First-principles data

Si: silicon with 1 B and 1 H added, and 3 Si removed, structure f21fdb by PBEsol => ΔE vs. initial structure -0.32 eV